o-HfO2 (Pca2_1, #29), F-Sr pair (F_O–Sr_Hf), charge 0, spin 1/2, on the O site with 3 Hf at a mean 2.10 Å, about C1 symmetry, nucleus: Sr with 7 O at 2.31 to 3.04 Å and 1 F at 2.44 Å, part of the defect, 2.33 Å from the atom with the most spin / PBEsol on HSE06 geometries (remark: this charge is never the stable one; the electron may be partly the host's own; the isotropic part lacks core polarization) / isotropic HFC of ⁸⁷Sr -12.8 MHz / ⁸⁷Sr anisotropic hyperfine coupling b (A∥ = a + 2b) -7.03 MHz